Crystal & Space group & Theory & Remark & Result \\
\hline
Ta$_4$Cr$_3$C$_7$ & R3 & DFT-PBEsol & - & second-order elastic constant C$_{13}$ 188.7 GPa; second-order elastic constant C$_{33}$ 487.1 GPa; second-order elastic constant C$_{44}$ 213.3 GPa; largest atomic spin magnetic moment 1.575 Bohr magnetons; Poisson's ratio (Voigt–Reuss–Hill average) 0.232 \\
Na$_4$AgCl$_5$ & R$\bar{3}$m & DFT-PBEsol & - & second-order elastic constant C$_{13}$ 22.99 GPa; second-order elastic constant C$_{33}$ 43.59 GPa; second-order elastic constant C$_{44}$ 15.43 GPa; Poisson's ratio (Voigt–Reuss–Hill average) 0.307; polycrystalline longitudinal sound velocity 4.070 km s⁻¹; v$_t$ (polycrystal) 2.147 km s⁻¹ \\
Zr$_5$Fe$_4$Rh & P4/mmm & DFT-PBEsol & - & second-order elastic constant C$_{13}$ 131.9 GPa; second-order elastic constant C$_{33}$ 252.2 GPa; second-order elastic constant C$_{44}$ 44.48 GPa; largest atomic spin magnetic moment 0.682 Bohr magnetons; Poisson's ratio (Voigt–Reuss–Hill average) 0.357; polycrystalline longitudinal sound velocity 5.396 km s⁻¹ \\
ScPtCu & I4mm & DFT-PBEsol & - & second-order elastic constant C$_{13}$ 112.1 GPa; second-order elastic constant C$_{33}$ 251.8 GPa; second-order elastic constant C$_{44}$ 55.29 GPa; Poisson's ratio (Voigt–Reuss–Hill average) 0.379 \\
Cs$_4$HgP$_2$ & R$\bar{3}$m & DFT-PBEsol & - & second-order elastic constant C$_{13}$ 6.91 GPa; second-order elastic constant C$_{33}$ 32.88 GPa; second-order elastic constant C$_{44}$ 4.63 GPa; Poisson's ratio (Voigt–Reuss–Hill average) 0.303; polycrystalline longitudinal sound velocity 2.285 km s⁻¹; v$_t$ (polycrystal) 1.214 km s⁻¹ \\
NaLi4NBr2 & R-3m & DFT-PBEsol & - & second-order elastic constant C$_{13}$ 17.30 GPa; second-order elastic constant C$_{33}$ 63.26 GPa; second-order elastic constant C$_{44}$ 23.41 GPa; Poisson's ratio (Voigt–Reuss–Hill average) 0.244; polycrystalline longitudinal sound velocity 4.641 km s⁻¹; v$_t$ (polycrystal) 2.700 km s⁻¹ \\
Fe$_{13}$CoIr$_2$ & P4/mmm & DFT-PBEsol & - & second-order elastic constant C$_{13}$ 162.1 GPa; second-order elastic constant C$_{33}$ 273.3 GPa; second-order elastic constant C$_{44}$ 127.9 GPa; max. Γ phonon freq. (computed cell) 326.3 cm-1; largest atomic spin magnetic moment 2.543 Bohr magnetons; mixing energy relative to Fe$_{13}$Ir$_3$ and Fe$_{13}$Co$_3$ in the P4/mmm structure -1.123 meV atom⁻¹ \\
Cr8Co & I4/mmm & DFT-PBEsol & - & second-order elastic constant C$_{13}$ 175.9 GPa; second-order elastic constant C$_{33}$ 477.4 GPa; second-order elastic constant C$_{44}$ 100.7 GPa; largest atomic spin magnetic moment 1.296 Bohr magnetons; Poisson's ratio (Voigt–Reuss–Hill average) 0.319; polycrystalline longitudinal sound velocity 7.321 km s⁻¹ \\
GaAl$_2$AsSb$_2$ & I$\bar{4}$m2 & DFT-PBEsol & - & second-order elastic constant C$_{13}$ 43.29 GPa; second-order elastic constant C$_{33}$ 85.82 GPa; second-order elastic constant C$_{44}$ 41.25 GPa; Poisson's ratio (Voigt–Reuss–Hill average) 0.264; estimated Vickers hardness (empirical correlation) 4.928 GPa; polycrystalline longitudinal sound velocity 4.719 km s⁻¹ \\
InVSe2 & P-6m2 & DFT-PBEsol & - & second-order elastic constant C$_{13}$ 18.15 GPa; second-order elastic constant C$_{33}$ 111.0 GPa; second-order elastic constant C$_{44}$ 11.30 GPa; Poisson's ratio (Voigt–Reuss–Hill average) 0.297; polycrystalline longitudinal sound velocity 3.758 km s⁻¹; v$_t$ (polycrystal) 2.020 km s⁻¹ \\
Mn$_4$Co$_3$Ni & I4/mmm & DFT-PBEsol & - & second-order elastic constant C$_{13}$ 151.4 GPa; second-order elastic constant C$_{33}$ 309.9 GPa; second-order elastic constant C$_{44}$ 128.1 GPa; largest atomic spin magnetic moment 2.972 Bohr magnetons; Poisson's ratio (Voigt–Reuss–Hill average) 0.280; polycrystalline longitudinal sound velocity 6.448 km s⁻¹ \\
ScIn$_2$N$_3$ & P$\bar{3}$m1 & DFT-PBEsol & - & second-order elastic constant C$_{13}$ 99.57 GPa; second-order elastic constant C$_{33}$ 354.8 GPa; second-order elastic constant C$_{44}$ 91.88 GPa; Poisson's ratio (Voigt–Reuss–Hill average) 0.257; polycrystalline longitudinal sound velocity 6.812 km s⁻¹; v$_t$ (polycrystal) 3.894 km s⁻¹ \\
CrCo$_5$Al$_4$ & P4/mmm & DFT-PBEsol & - & second-order elastic constant C$_{13}$ 173.2 GPa; second-order elastic constant C$_{33}$ 258.8 GPa; second-order elastic constant C$_{44}$ 153.6 GPa; largest atomic spin magnetic moment 1.401 Bohr magnetons; Poisson's ratio (Voigt–Reuss–Hill average) 0.280; polycrystalline longitudinal sound velocity 7.114 km s⁻¹ \\
KLaSSe & R3m & DFT-PBEsol & - & second-order elastic constant C$_{13}$ 21.81 GPa; second-order elastic constant C$_{33}$ 51.79 GPa; second-order elastic constant C$_{44}$ 21.00 GPa; Poisson's ratio (Voigt–Reuss–Hill average) 0.253; polycrystalline longitudinal sound velocity 4.057 km s⁻¹; v$_t$ (polycrystal) 2.334 km s⁻¹ \\
Co5Si & P4/mmm & DFT-PBEsol & - & second-order elastic constant C$_{13}$ 219.0 GPa; second-order elastic constant C$_{33}$ 302.0 GPa; second-order elastic constant C$_{44}$ 174.3 GPa; largest atomic spin magnetic moment 1.744 Bohr magnetons; Poisson's ratio (Voigt–Reuss–Hill average) 0.305; polycrystalline longitudinal sound velocity 6.665 km s⁻¹ \\
TaCu$_2$Al & P4mm & DFT-PBEsol & - & second-order elastic constant C$_{13}$ 144.8 GPa; second-order elastic constant C$_{33}$ 185.0 GPa; second-order elastic constant C$_{44}$ 122.2 GPa; Poisson's ratio (Voigt–Reuss–Hill average) 0.312; polycrystalline longitudinal sound velocity 5.076 km s⁻¹; v$_t$ (polycrystal) 2.656 km s⁻¹ \\
LaIrAl$_2$ & R3m & DFT-PBEsol & - & second-order elastic constant C$_{13}$ 53.63 GPa; second-order elastic constant C$_{33}$ 110.9 GPa; second-order elastic constant C$_{44}$ 28.74 GPa; Poisson's ratio (Voigt–Reuss–Hill average) 0.318; polycrystalline longitudinal sound velocity 4.368 km s⁻¹; v$_t$ (polycrystal) 2.256 km s⁻¹ \\
HfPd2Au & P4/mmm & DFT-PBEsol & - & second-order elastic constant C$_{13}$ 124.8 GPa; second-order elastic constant C$_{33}$ 333.8 GPa; second-order elastic constant C$_{44}$ 72.41 GPa; Poisson's ratio (Voigt–Reuss–Hill average) 0.351 \\
Ti$_5$Co$_4$Al & P4/mmm & DFT-r2SCAN & doubtful: it relaxed to a cell whose proportions differ from the given one's by over 8% & second-order elastic constant C$_{13}$ 112.5 GPa; second-order elastic constant C$_{33}$ 218.1 GPa; second-order elastic constant C$_{44}$ 94.38 GPa; largest atomic spin magnetic moment 1.484 Bohr magnetons; Poisson's ratio (Voigt–Reuss–Hill average) 0.271; polycrystalline longitudinal sound velocity 6.539 km s⁻¹ \\
MgGa$_2$Te$_4$ & I$\bar{4}$2m & DFT-PBEsol & - & second-order elastic constant C$_{13}$ 20.49 GPa; second-order elastic constant C$_{33}$ 36.20 GPa; second-order elastic constant C$_{44}$ 15.77 GPa; Poisson's ratio (Voigt–Reuss–Hill average) 0.296; polycrystalline longitudinal sound velocity 3.137 km s⁻¹; v$_t$ (polycrystal) 1.689 km s⁻¹ \\
Au$_2$AgZn & P4/mmm & DFT-PBEsol & - & second-order elastic constant C$_{13}$ 141.0 GPa; second-order elastic constant C$_{33}$ 151.9 GPa; second-order elastic constant C$_{44}$ 59.32 GPa; Poisson's ratio (Voigt–Reuss–Hill average) 0.419; polycrystalline longitudinal sound velocity 3.467 km s⁻¹; v$_t$ (polycrystal) 1.296 km s⁻¹ \\
W$_2$Al & P$\bar{3}$m1 & DFT-PBEsol & - & second-order elastic constant C$_{13}$ 122.8 GPa; second-order elastic constant C$_{33}$ 473.6 GPa; second-order elastic constant C$_{44}$ 80.19 GPa; Poisson's ratio (Voigt–Reuss–Hill average) 0.320; polycrystalline longitudinal sound velocity 5.139 km s⁻¹; v$_t$ (polycrystal) 2.643 km s⁻¹ \\
ZrZn$_2$Sb & I$\bar{4}$m2 & DFT-PBEsol & - & second-order elastic constant C$_{13}$ 57.06 GPa; second-order elastic constant C$_{33}$ 203.1 GPa; second-order elastic constant C$_{44}$ 73.77 GPa; Poisson's ratio (Voigt–Reuss–Hill average) 0.238; polycrystalline longitudinal sound velocity 4.962 km s⁻¹; v$_t$ (polycrystal) 2.911 km s⁻¹ \\
Ir$_2$CoNi & I$\bar{4}$m2 & DFT-r2SCAN & - & second-order elastic constant C$_{13}$ 231.9 GPa; second-order elastic constant C$_{33}$ 524.1 GPa; second-order elastic constant C$_{44}$ 211.4 GPa; Poisson's ratio (Voigt–Reuss–Hill average) 0.275; polycrystalline longitudinal sound velocity 5.660 km s⁻¹; v$_t$ (polycrystal) 3.153 km s⁻¹ \\
Ba$_4$SbBiO & I4mm & DFT-PBEsol & - & second-order elastic constant C$_{13}$ 19.82 GPa; second-order elastic constant C$_{33}$ 54.53 GPa; second-order elastic constant C$_{44}$ 15.83 GPa; Poisson's ratio (Voigt–Reuss–Hill average) 0.263; polycrystalline longitudinal sound velocity 3.170 km s⁻¹; v$_t$ (polycrystal) 1.797 km s⁻¹ \\
Ca2In2S5 & P-3m1 & rVV10 & - & second-order elastic constant C$_{13}$ 24.76 GPa; second-order elastic constant C$_{33}$ 60.22 GPa; second-order elastic constant C$_{44}$ 11.79 GPa; Poisson's ratio (Voigt–Reuss–Hill average) 0.323 \\
AcZnPO & P4/nmm & DFT-PBEsol & - & second-order elastic constant C$_{13}$ 48.71 GPa; second-order elastic constant C$_{33}$ 100.8 GPa; second-order elastic constant C$_{44}$ 40.30 GPa; Poisson's ratio (Voigt–Reuss–Hill average) 0.259; polycrystalline longitudinal sound velocity 4.250 km s⁻¹; v$_t$ (polycrystal) 2.422 km s⁻¹ \\
TaMn$_4$Al$_3$ & P4/mmm & DFT-PBEsol & - & second-order elastic constant C$_{13}$ 135.4 GPa; second-order elastic constant C$_{33}$ 259.4 GPa; second-order elastic constant C$_{44}$ 99.05 GPa; largest atomic spin magnetic moment 1.997 Bohr magnetons; Poisson's ratio (Voigt–Reuss–Hill average) 0.301; polycrystalline longitudinal sound velocity 6.104 km s⁻¹ \\
CoNi$_4$Cu & P4/mmm & DFT-r2SCAN & - & second-order elastic constant C$_{13}$ 165.6 GPa; second-order elastic constant C$_{33}$ 281.4 GPa; second-order elastic constant C$_{44}$ 132.5 GPa; largest atomic spin magnetic moment 1.967 Bohr magnetons; Poisson's ratio (Voigt–Reuss–Hill average) 0.313; polycrystalline longitudinal sound velocity 5.955 km s⁻¹ \\
FrKI2 & R-3m & DFT-PBEsol & - & second-order elastic constant C$_{13}$ 9.20 GPa; second-order elastic constant C$_{33}$ 15.39 GPa; second-order elastic constant C$_{44}$ 8.86 GPa; Poisson's ratio (Voigt–Reuss–Hill average) 0.300; polycrystalline longitudinal sound velocity 2.023 km s⁻¹; v$_t$ (polycrystal) 1.081 km s⁻¹ \\
FeCoNi$_3$ & R3m & DFT-PBEsol & - & second-order elastic constant C$_{13}$ 115.3 GPa; second-order elastic constant C$_{33}$ 439.6 GPa; second-order elastic constant C$_{44}$ 91.18 GPa; largest atomic spin magnetic moment 2.456 Bohr magnetons; Poisson's ratio (Voigt–Reuss–Hill average) 0.292; polycrystalline longitudinal sound velocity 6.299 km s⁻¹ \\
GdCuGe & P6$_3$/mmc & DFT-r2SCAN & - & second-order elastic constant C$_{13}$ 64.39 GPa; second-order elastic constant C$_{33}$ 103.2 GPa; second-order elastic constant C$_{44}$ 57.51 GPa; largest atomic spin magnetic moment 7.106 Bohr magnetons; Poisson's ratio (Voigt–Reuss–Hill average) 0.249; polycrystalline longitudinal sound velocity 4.493 km s⁻¹ \\